Calculated properties

monoclinic CdZr(PO4)2 in C2/m, monoclinic; HSE; formation energy -2.53 eV per atom
perovskite CaHfO3, gap: HSE06, wavelength: 257, thickness: 500; an independent-particle absorption spectrum (r²SCAN, shifted to HSE06's gap); calculated absorption onset relative to the band gap 0.13 eV; real part of the complex refractive index at 257 nm 2.17; birefringence value (Δn) at λ = 257 nm 0.025
Nb2C in Pnma; r²SCAN; formation energy -0.59 eV per atom; vs expt.: Nb2C (Mo2C type, hexagonal, P63/mmc): formation enthalpy = -190 kJ/mol, or -0.6564 eV/atom (298 K)
In2V2O7 in Cm; HSE; calculated minimum direct band gap 2.52 eV; density 5.05 g/cm^3; energy above the lowest-energy combination of other phases 17 meV per atom